GaAlIn3BAs6 (space group Cm) by PBEsol -> polycrystalline longitudinal sound velocity 4.561 km s⁻¹, vt (polycrystal) 2.511 km s⁻¹, ΘD (elastic) 290.9 K
RuRh3 (space group Pm-3m) by r2SCAN -> polycrystalline longitudinal sound velocity 6.586 km s⁻¹, vt (polycrystal) 3.816 km s⁻¹, ΘD (elastic) 526.8 K [expt.: Rh0.75Ru0.25 (alloy, Fm-3m): Debye temperature 396.9 K (calorimetric, from 1.4 to 4.2 K data, low-temperature specific heat)]
CaMgSc4In6 (space group C2/m) by PBEsol -> polycrystalline longitudinal sound velocity 4.238 km s⁻¹, vt (polycrystal) 2.334 km s⁻¹, ΘD (elastic) 273.9 K
Fe3PtB2 (space group Fmm2) by PBEsol -> polycrystalline longitudinal sound velocity 5.890 km s⁻¹, vt (polycrystal) 2.855 km s⁻¹, ΘD (elastic) 448.7 K
Ru2AlGa (space group P4/mmm) by r2SCAN -> polycrystalline longitudinal sound velocity 6.369 km s⁻¹, vt (polycrystal) 3.478 km s⁻¹, ΘD (elastic) 486.6 K
Ru4Al3Sn (space group Im-3m) by r2SCAN -> polycrystalline longitudinal sound velocity 6.483 km s⁻¹, vt (polycrystal) 3.601 km s⁻¹, ΘD (elastic) 494.2 K
NiPt3Al8 (space group Pm-3m) by HSE06 -> polycrystalline longitudinal sound velocity 5.212 km s⁻¹, vt (polycrystal) 2.518 km s⁻¹, ΘD (elastic) 330.3 K
B5PAs2Sb2 (space group Imm2) by HSE12s -> polycrystalline longitudinal sound velocity 7.484 km s⁻¹, vt (polycrystal) 4.814 km s⁻¹, ΘD (elastic) 642.1 K
Ga3AlPN3 (space group Pm) by MACE-MPA-0 (machine-learned potential) -> polycrystalline longitudinal sound velocity 6.226 km s⁻¹, vt (polycrystal) 3.528 km s⁻¹, ΘD (elastic) 491.8 K
La2PdCu (space group Fm-3m) by MACE-MPA-0 (machine-learned potential) -> polycrystalline longitudinal sound velocity 3.168 km s⁻¹, vt (polycrystal) 1.455 km s⁻¹, ΘD (elastic) 167.5 K
SnGeS4 (space group Pc) by PBEsol -> polycrystalline longitudinal sound velocity 3.028 km s⁻¹, vt (polycrystal) 1.813 km s⁻¹, ΘD (elastic) 203.8 K
cubic lithium zinc antimonide by PET-OMAD-S (machine-learned potential) -> polycrystalline longitudinal sound velocity 4.067 km s⁻¹, vt (polycrystal) 2.210 km s⁻¹, ΘD (elastic) 267.0 K
Pb7SnS8 (space group Fm-3m) by PET-OMat-S (machine-learned potential) -> polycrystalline longitudinal sound velocity 3.489 km s⁻¹, vt (polycrystal) 1.935 km s⁻¹, ΘD (elastic) 214.4 K
ReFePt (space group P3m1) by PBEsol (remark: not the ground state) -> polycrystalline longitudinal sound velocity 4.906 km s⁻¹, vt (polycrystal) 2.779 km s⁻¹, ΘD (elastic) 386.7 K
InAl4Sb5 (space group Cm) by HSE06 -> polycrystalline longitudinal sound velocity 4.563 km s⁻¹, vt (polycrystal) 2.601 km s⁻¹, ΘD (elastic) 275.8 K
GaAlNAs (space group Cc) by PBEsol -> polycrystalline longitudinal sound velocity 6.383 km s⁻¹, vt (polycrystal) 3.575 km s⁻¹, ΘD (elastic) 472.2 K
W3Rh (space group Pm-3m) by SevenNet-l3i5 (machine-learned potential) -> polycrystalline longitudinal sound velocity 4.468 km s⁻¹, vt (polycrystal) 1.676 km s⁻¹, ΘD (elastic) 225.6 K
half-Heusler TiFeTe by PET-OMAD-S (machine-learned potential) -> polycrystalline longitudinal sound velocity 5.965 km s⁻¹, vt (polycrystal) 2.732 km s⁻¹, ΘD (elastic) 360.1 K
LiCdBi (space group F-43m) by LDA -> polycrystalline longitudinal sound velocity 3.026 km s⁻¹, vt (polycrystal) 1.605 km s⁻¹, ΘD (elastic) 182.2 K
Ta7WN8 (space group P-3m1) by PBEsol -> polycrystalline longitudinal sound velocity 6.560 km s⁻¹, vt (polycrystal) 3.841 km s⁻¹, ΘD (elastic) 579.0 K
ScAlRu2 (space group Fm-3m) by LDA -> polycrystalline longitudinal sound velocity 6.121 km s⁻¹, vt (polycrystal) 3.128 km s⁻¹, ΘD (elastic) 431.0 K
Ba2SrCa3Mg6 (space group C2/m) by r2SCAN -> polycrystalline longitudinal sound velocity 3.876 km s⁻¹, vt (polycrystal) 2.237 km s⁻¹, ΘD (elastic) 224.8 K
Pd6Ag2B (space group Fm-3m) by PET-MAD-S 1.6 (machine-learned potential) -> polycrystalline longitudinal sound velocity 4.370 km s⁻¹, vt (polycrystal) 2.124 km s⁻¹, ΘD (elastic) 289.7 K
MoCuAl (space group Imma) by PBEsol -> polycrystalline longitudinal sound velocity 6.704 km s⁻¹, vt (polycrystal) 3.830 km s⁻¹, ΘD (elastic) 534.9 K